Simulation summary

| Compound | Space group | Case | Functional | Remark | net spin moment [μB per atom] |
|---|---|---|---|---|---|
| Fe2CuCo2NiCdGa | Pmm2 | 1 + 1 superlattice | MGGAC | - | 1.17 |
| Ir₃PtNi₂ | P3m1 | - | r²SCAN | - | 0.36 |
| Sr2VO3 | P-3m1 | - | PBEsol | not the ground state | 0.49 |
| K₂FeRuO₆ | Fm3̄m | superlattice period 1 + 1 | PBEsol | doubtful | 0.23 |